At the ωB97X-D3(BJ) level, gaseous VOBr⁺ (doublet, cation of: bromooxovanadium) shows a zero-point energy correction of 0.113 eV.
At the ωB97X-D3(BJ) level, gaseous BMe3 (name: trimethylborane) shows a zero-point energy correction of 3.079 eV.